According to r²SCANh, triclinic C6H6AlIO2 (P-1, #2) has a calculated smallest direct gap of 4.120 eV.
At the vdW-DF2 level, triclinic ordered AlTeBr0.25Cl0.25I0.5 (P1, #1) shows a calculated smallest direct gap of 1.719 eV.
According to DFT-LDA, hexagonal diamond Si (P63/mmc) (+2.25% shear strain between [11-20] and [0001]) has a calculated smallest direct gap of 0.980 eV. Experiment gives unstrained Si (phase not stated) a smallest direct gap of 3.4 eV (4 K).
According to r²SCAN+SOC, cubic LiLuRhSb (F-43m, #216) (using the LiScRhSb cell parameters) has a calculated smallest direct gap of 1.289 eV.
At the GGA-PBEsol level, rhombohedral PbLa2ZrO6 (R32, #155) shows a calculated smallest direct gap of 1.779 eV.
According to evGW0@r²SCAN, rhombohedral Al6MoO12 (R-3, #148) has a calculated smallest direct gap of 4.794 eV.
According to TASK, hexagonal LaSH (P-6m2, #187) (pressurized to 9 GPa) has a calculated smallest direct gap of 3.324 eV.
According to HSE, Ga2Al2NAs3 (P-4m2) (+2.25% biaxial strain in the (001) plane) has a calculated smallest direct gap of 1.350 eV and a median energy of the optical transitions of 5.168 eV.
At the B1WC level, tetragonal Cs2NaSbO4 (I-4, #82) shows a calculated smallest direct gap of 4.349 eV.
According to r²SCAN50, trigonal KTlBiH (P3m1, #156) (using the KInBiH cell parameters) (remark: doubtful) has a calculated smallest direct gap of 1.886 eV.
According to GGA-PBEsol, trigonal W2RuCo2Si4 (P3m1, #156) has a calculated smallest direct gap of 0.793 eV.
According to HSEsol+SOC, orthorhombic C6H5I2N (P2_12_12_1, #19) (ε_biax = -1% in the (010) plane) has a calculated smallest direct gap of 3.735 eV.
At the HSE06@PBE level, rhombohedral IrTe6I3 (R-3c, #167) shows a calculated smallest direct gap of 1.289 eV.
According to GW (G0W0 from PBE), CsCl-type lithium chloride has a calculated smallest direct gap of 7.367 eV. In the lab, LiCl (Fm-3m) shows a band gap of 9.5 eV (approximate, exciton absorption not clearly separated, optical absorption).
At the DD-r²SCANH level, monoclinic C6H2Cl2O4 (P2_1/c, #14) (ε_biax = +2% in the (001) plane) shows a calculated smallest direct gap of 3.469 eV.
At the HSE level, hexagonal AgCoS2 (P6_3/mmc, #194) shows a calculated smallest direct gap of 2.317 eV and a median energy of the optical transitions of 4.490 eV.
At the SCAN0 level, In2Ga2AlSb5 (C2221) (+1% biaxial strain in the (001) plane, other dimensions held) shows a calculated smallest direct gap of 1.024 eV.
At the HSE06@PBE level, tetragonal BeZnTe2 (P-4m2, #115) shows a calculated smallest direct gap of 2.748 eV.
According to WC, monoclinic MgSnP2O8 (C2/m, #12) (ε_biax = +1% in the (010) plane) has a calculated smallest direct gap of 2.906 eV.
At the B3LYP level, triclinic ordered MgAs0.5P3.5 (P1, #1) (uniaxially strained by -1% along [001]) shows a calculated smallest direct gap of 1.778 eV.
At the HSE level, rhombohedral TlGaF6 (R-3, #148) (using the InGaF6 cell parameters) shows a calculated smallest direct gap of 5.028 eV.
According to LAK, tetragonal MgBeSi2As4 (I-4, #82) ((001) biaxial strain, ε∥ = -3%, ε⊥ = 0) has a calculated smallest direct gap of 1.752 eV.
At the GGA-PBEsol level, cubic Cs2NaNF6 (Fm-3m, #225) shows a calculated smallest direct gap of 2.954 eV.
According to HSE, orthorhombic BeHgC2N4 (C222, #21) has a calculated smallest direct gap of 3.701 eV.
According to r²SCAN, Sr4ZnCdSi4O2S12 (P-4) has a calculated smallest direct gap of 3.840 eV.
At the HSE level, orthorhombic Li2HgSnS2Te2 (Fmm2, #42) shows a calculated smallest direct gap of 1.151 eV and a median energy of the optical transitions of 5.409 eV.
According to r²SCAN0, tetragonal ordered Ca0.5Ba0.5TiO3 (P4mm, #99) has a calculated smallest direct gap of 4.963 eV.
At the HSE06+D3(BJ) level, C22H12Se4 (P-1) shows a calculated smallest direct gap of 2.378 eV and a hole mass (harmonic mean over directions) of 2.206 m_e.
At the r²SCAN level, monoclinic CsMgAlP2 (C2/m, #12) shows a calculated smallest direct gap of 2.027 eV.
According to r²SCAN, CsPdO6Br (P312) (on the lattice of CsPdO6I) has a calculated smallest direct gap of 1.505 eV.
At the M11 level, monoclinic ordered AlP0.4As0.4Sb0.2 (C2, #5) (using the Ga5P2As2Sb cell parameters) shows a calculated smallest direct gap of 6.227 eV.
At the HSE level, rhombohedral LaAlP2O6 (R-3m, #166) (using the LaAlB2O6 cell parameters) shows a calculated smallest direct gap of 4.883 eV.